| crystal | symmetry | system | method | remark | result |
|---|---|---|---|---|---|
| 2H-MoTe2 | - | Mo-site Sn (Sn_{Mo}) | r2SCAN+rVV10 with HSE06 band edges | a charge may not be stable | (2-/-) defect level above the top of the valence band 0.96 eV; (2-/-) defect level below the bottom of the conduction band 0.23 eV |
| 4H-SiC | P63mc | Si-site Pt (Pt_{Si}), 4H polytype, charge +1, spin 1/2, on the hexagonal site of Si, about Cs symmetry, nucleus: C with 4 Si at 1.88 to 1.89 Å, 4.79 Å from the atom with the most spin | HSE06 | - | smallest-magnitude principal component of the carbon-13 HFC tensor 8.54 MHz; principal ¹³C hyperfine coupling constant of intermediate magnitude 8.62 MHz; largest-magnitude principal value of the ¹³C hyperfine tensor 15.5 MHz; core contribution to A_iso(¹³C) -2.19 MHz |
| IrO2 | P42/mnm | interstitial N diffusion, at the energy minimum N displaces one O atom and sits on its lattice site | r2SCAN+rVV10 + harmonic transition-state theory on rescaled r2SCAN geometries and vibrations | not checked against measurements; most of the impurity would be trapped at vacancies, so a measured diffusivity would be lower | log10 of the diffusion coefficient in m²/s at 100 °C -37.6; log10 of the diffusion coefficient in m²/s at 400 °C -23.5; log10 of the diffusion coefficient in m²/s at 800 °C -16.9; Arrhenius activation energy Ea of diffusion at 400 °C 2.35 eV; log₁₀[D₀/(m² s⁻¹)] at 400 °C -5.9 |
| amorphous Ta2O5 with a surface OH density of 4.7 nm⁻² | - | etch step *Ta + *OH + HF(g) + H2O(g) → *Ta-F + H2O(g) + H2O(g) (HF turning OH into H2O, with H2O as the proton's relay), at a site with one Ta that starts bonded to O at 1.88, O at 1.89, O at 1.90, O at 1.91 and O at 2.05 Å, 1.27 nm² cell | r2SCAN+rVV10 | not checked against measurements; a better way to the gas may need less; one patch of a glass that a learned potential made; the surface is metastable, as it has a lower form | total desorption energy of the two gaseous products 1.64 eV |
| amorphous In-Ga-Zn-O (In:Ga:Zn = 3:2:1) | - | O atom (bonded to 3 In and 1 Ga at 1.83 to 2.64 Å), melt-quench model no. 3, without defects | HSE06 on r2SCAN geometries | such values missed their lab check; a learned potential made the glass | ¹⁷O QCC (C_Q) 3.06 MHz |
| near-interface V_O, SiO2 on the polar faces of Al0.25Ga0.75N | - | 5.9 Å into the amorphous SiO2 from interface 1, the metal face, (0001), of Al0.25Ga0.75N against SiO2, total charge 0, reaction: among the atoms of Si-Si + H2, a step that breaks H-H and forms Si-H and Si-H | r2SCAN | one path at one site in one model; a more direct path may be much lower; may include a change elsewhere in the stack; not checked against measurements | activation energy of the reverse reaction 4.43 eV |
| amorphous InGaZnO4 quenched at 3 K/ps | - | O atom (bonded to 1 In, 1 Ga and 1 Zn; 2.90 Å from the defect) at interstitial H (charge +1; as a hydroxyl; nearest metals Zn at 2.3 Å, Zn at 2.4 Å, Zn at 2.5 Å, Ga at 2.6 Å and In at 2.9 Å) | LAK on r2SCAN geometries | such values missed their lab check; a learned potential made the glass; includes a lasting rearrangement of the glass | ¹⁷O QCC (C_Q) 4.50 MHz |
| MoP | P-6m2 | In diffusion via vacancies, substituting for P, as a complex with a vacant P site | r2SCAN | not checked against measurements | Eb(solute–vacancy), with Eb > 0 for attraction 0.08 eV |
| reaction Rh(EtCp)(cod)* → Rh(cyclo[CH2CH2CHCHCH2CHCHCH])(EtCp)* + H* on Rh(211) precovered with 7.9 O per nm² | - | 1.78 nm² cell, cod: 1,5-cyclooctadiene | rev-vdW-DF2 | this method missed its lab check on clean surfaces' barriers; the layer rearranges into a higher form than its reference, and a lower one may exist | energy barrier for the surface reaction from the adsorbed initial state 1.16 eV; ETS relative to the gas-phase reactant -0.39 eV |
| H-adsorbed InP(110) (θ = 12.2 H/nm², initially adsorbate-free surface) | - | reaction 1/2 H2(g) → H(surface), in-plane supercell area: 1.47 nm2 | RPBE//r2SCAN+rVV10 | r2SCAN+rVV10 missed its lab check on metals; a rebuilt layer, which a real surface needn't reach | mean differential reaction energy over the coverage step from 10.9 per nm² to this coverage 0.39 eV |
| diffusion of the pair of substitutional S and a vacancy on Al sites along the Σ3 (111)[1-10] symmetric tilt grain boundary in CsCl-type RuAl | - | - | r2SCAN | not checked against measurements; a path might leave an antisite behind; the defect's lowest form includes an antisite, and might come apart; not relaxed in its magnetic state; a lower path may exist | lowest-direction migration energy relative to bulk -1.43 eV; migration barrier in the easiest direction minus the bulk's, plus the segregation energy -2.94 eV |
| cubic diamond (C) | - | Bi–vacancy pair moving on the C sublattice, path: the lowest for long-range travel, charge -1 | r2SCAN | depends on the cell's size; this method missed its lab check | lowest principal value of the elastic dipole difference, saddle point minus orientation-averaged ground state (positive = expansive) -30.7 eV; middle eigenvalue of ΔP = P_saddle − ⟨P_ground state⟩, with ⟨ ⟩ the average over orientations (positive for lattice expansion) 30.5 eV; largest principal value of the saddle-point elastic dipole tensor relative to the orientationally averaged ground-state dipole tensor (positive for lattice expansion) 52.1 eV |
| bare hexagonal La2O3(0001) | - | etch step HF(g) → F (on 1 La) + H (on 1 O) (HF splitting its H-F bond, starting over La and O), 1.20 nm² cell | r2SCAN+rVV10 | not checked against measurements; other bonds change too | E_product,min − E_reactants for the same dissociation, product bonding not necessarily as written -1.64 eV |
| Pt(111)/w-AlN(0001)/Pt(111) capacitor in short circuit | - | 8 cation planes thick, fcc Pt strained to fit the film, single domain, with 1/3 O added for each outermost cation at its top interface, polarized toward the top interface, planes counted from the interface that the polarization points away from | r2SCAN+rVV10 | not checked against measurements; an electrode reconstructed; an interface reacted | average Bader charge of the cations in cation plane 7 2.40 e; average Bader charge of the cations in cation plane 8 2.35 e |
| gaseous V(NHMe)3 | - | name: tris(methylamido)vanadium | ωB97M-V//ωB97X-D3(BJ) | not checked against measurements | AIE 6.34 eV |
| (0001)-oriented AlN with three-quarters of a monolayer of fluorine atoms, referenced to the topmost aluminum layer | - | C atom (bonded to 3 H and O) of intact adsorbed MeOH, coverage 1.00 × 10¹⁴ cm⁻² | r2SCAN ΔSCF on r2SCAN+rVV10 geometries | not checked against measurements; the slab has an unscreened polarization field; a bond of the surface opens | BE(C 1s) − BE(1s of C bonded to 3 H and O in gaseous MeOH) 0.21 eV; initial-state part of the C 1s shift (relative to C bonded to 3 H and O in gaseous MeOH) 1.45 eV; final-state (screening) part of the C 1s shift (relative to C bonded to 3 H and O in gaseous MeOH) -1.24 eV |
| individual nitrogen atom on a bare (0001)-oriented alpha-Al2O3 substrate | - | - | r2SCAN+rVV10 | - | nearest-neighbor O distance at the saddle point of the minimum-barrier hop 3.03 Å; height above the topmost atom of the clean surface at the saddle point of the lowest-barrier hop 2.51 Å; atoms-in-molecules (AIM) charge at the saddle point of the minimum-barrier hop -0.02 e; magnitude of the adatom's Hirshfeld spin moment at the transition state of the lowest-barrier hop 2.90 μ_B |
| gallium zinc oxide (amorphous, 1 Ga per 1 Zn) | - | Zn atom (bonded to 4 O at 1.92 to 2.14 Å), melt-quench model no. 4, without defects | r2SCAN | such values missed their lab check; a learned potential made the glass | ⁶⁷Zn NQCC (C_Q) 30.9 MHz; ηQ 0.13 |
| fully passivated Si(100)-2×1 with one OH on each dimer atom along one side of the row and one H on each along the other | - | band of the antisymmetric Hf-O stretch of O bonded to Hf and Si (mixed with the Si-O stretch of O bonded to Hf and Si; one mode per cell) at the reacting site after the step O-H* + O-HfCl3* → (O)2HfCl2* + HCl (earlier: HfCl4 binds at O-H and loses Cl as HCl), slab model with a cell area of 1.2 nm² | r2SCAN+rVV10 | not checked against measurements; the product may have lower forms | infrared band strength per cell for out-of-plane polarisation 0.1 km/mol |
| α-cristobalite SiO2(101) slab bearing 4.9 single silanols (≡Si-OH) per square nanometer of surface | - | loss peak (mostly the O-H stretch of OH bonded to Ru and Si) in the infrared difference spectrum (after less before, reacting groups only, field normal to the surface, 20 cm-1 line width) of the step O-Ru(EtCp)* + N2H4 → O-Ru(NHNH2)* + EtCpH (earlier: Ru(EtCp)(dmpd) binds at O-H and loses dmpd as Hdmpd; dmpd = 2,4-dimethylpentadienyl), slab model with a cell area of 1.6 nm² | r2SCAN+rVV10 | not checked against measurements; the product may have lower forms | equivalent single-line IR intensity of the bleach (peak-height basis, per cell) 7.6 km/mol |
| H-terminated Ge(111) (one H per top Ge atom) with 6.4 H per nm² additionally adsorbed | - | removal of one surface atom as GeH2(g), in-plane supercell area: 1.25 nm2 | HSE06//r2SCAN+rVV10 | not checked against measurements; a rebuilt layer, which a real surface needn't reach; an upper bound | removal energy at the easiest site found, with any ligands taken from the surface 2.09 eV |
| HfH(cyclo[CCHCHCHCH])(NH)Cl adsorbed on Hf/N-terminated HfN(100) | - | - | RPBE//rev-vdW-DF2 | the same calculation in rev-vdW-DF2 missed its lab check | formation energy w.r.t. Hf(s) + CH4(g) + HCl(g) + NH3(g) + H2(g) 2.11 eV |
| amorphous In-Ga-Zn-O (In:Ga:Zn = 1:4:1) | - | In atom (with a share of the trapped electrons; neighbours O at 2.23, 2.33, 2.41 and 2.53 Å; nearest metal Ga at 3.05 Å; 3.9 Å from the defect) at interstitial H (charge -1; as a hydroxyl; nearest metals Ga at 2.3 Å, Ga at 2.5 Å, Ga at 2.5 Å, Ga at 2.6 Å and Ga at 2.7 Å) | r2SCAN | such values missed their lab check, which had only other elements; a learned potential made the glass; it may ionize in a larger cell; metals trap two of the electrons, and in HSE06 such forms are almost never as stable as charge +1 | ¹¹⁵In quadrupole coupling C_Q (eQV_zz/h) -227 MHz; ηQ 0.31 |
| hydroxylated monoclinic ZrO2 (-111) facet with 4.5 μ-OH groups per nm² | - | surface O atom (bonded to H and Zr, and to Ta of the adsorbate; 0.8 Å above the adsorbate-free surface's top heavy atom) beside intact adsorbed Ta(NMe2)5, coverage 0.75 × 10¹⁴ cm⁻² | HSE06 ΔSCF on r2SCAN+rVV10 geometries | its lab check passed, but had no case like this; at best metastable, as a reacted form is lower; a bond of the surface opens | binding energy Eb of the oxygen 1s level with respect to the vacuum level of the surface without adsorbates (calibrated to one measured line) 535.40 eV; ΔEB(O 1s) relative to the substrate line 0.76 eV |
| Ni3Si | Pm-3m | interstitial Ar atom (Ar_{i}), preferred site: substitutional Ar_Si with a Si_Ni antisite and an off-lattice Ni, nearest neighbours of Ar: 11 Ni, 1 Si | r2SCAN | - | d_min(Ar-Ni) 2.28 Å; d_min(Ar-Si) 2.92 Å; Ar offset from the closest perfect-lattice Si position (a vacancy) 0.35 Å; Ar displacement from the center of the nearest Ni vacancy 2.7 Å |
| Al(N(CH3)2)3* → Al(N(CH3)2)2* + N(CH3)2* on the mixed Al/Sc-terminated (111) surface of Al3Sc with 6.9 Cl/nm² preadsorbed | - | periodic surface cell of 2.03 square nanometres | rev-vdW-DF2 | - | Al–N distance in the transition state, breaking bond 2.69 Å; ν‡ (magnitude of the imaginary frequency, fixed slab) 167 1/cm; transition-state net Bader charge of the adsorbate -0.87 e; ZPE correction to Ea,fwd -0.02 eV |
| La2Si2O7 in the amorphous state | - | reaction Si-O + HF → Si-F + H-O of one molecule with one Si-O bond, FS, typical bond of 1.6 Å, Si bonded to 4 O, leaving O to 1 Si and 2 La at 124° and 134° to it | r2SCAN+rVV10 | a learned potential made the glass; other bonds change too; the molecule splits at another bond first | Bader charge on Si at the site of attack 3.23 e; leaving O Bader charge -1.32 e; QTAIM charge of the molecule's F atom -0.87 e; Bader charge q(H) of the transferred atom 0.59 e |
| single silicon vacancy near the boundary between SiO2 and (001) Si0.75Ge0.25 epitaxially strained to Si | - | in Si0.75Ge0.25, 3.5 Å off interface 1, site with 1 Ge and 3 Si bonds, EF − E_VBM(Si0.75Ge0.25) = 0, Si as reservoir | r2SCAN | one site in one model; a nearby site is lower; a lower state of another sort isn't counted; includes a wider rearrangement of the stack; not checked against measurements | formation energy (q = 0) 3.77 eV |
| Mo3Al | Pm-3n | In diffusion via vacancies, substituting for Mo, as a complex with a vacant Mo site | r2SCAN | not checked against measurements | Eb(solute–vacancy), with Eb > 0 for attraction 1.62 eV |
| amorphous In-Zn oxide (In:Zn = 1:2) | - | O atom (bonded to 2 In and 2 Zn; 3.94 Å from the defect) at interstitial H (charge -1; as a hydroxyl; nearest metals Zn at 2.5 Å, Zn at 2.6 Å, Zn at 2.6 Å, In at 2.7 Å and In at 2.7 Å) | LAK on r2SCAN geometries | such values missed their lab check; a learned potential made the glass; it may ionize in a larger cell; metals trap two of the electrons, and in HSE06 such forms are almost never as stable as charge +1; includes a lasting rearrangement of the glass | ¹⁷O QCC (C_Q) -1.05 MHz |
| Zr atom inserted into amorphous Si3N4 | - | q = 0 e, averaged over the simulation cells | r2SCAN | a learned potential made the glass; an electronic state is unsure | QTAIM charge of Zr at the transition state of migration 2.05 e; N↑ − N↓ at the saddle point of migration 0.0 μ_B; shortest interatomic distance to Zr at the migration transition state 2.00 Å; strain energy of the glass at the transition state of migration 11.32 eV |
| Si3H8* → SiH3SiHSiH3* + H* on Si-terminated tetragonal WSi2(112) with 9.6 preadsorbed Si atoms/nm² | - | periodic surface cell of 1.24 square nanometres | rev-vdW-DF2 | this method missed its lab check on clean surfaces' barriers; it binds differently on the clean surface | coverage-induced shift of the transition-state energy from its clean-surface value, both relative to the gas phase -0.27 eV |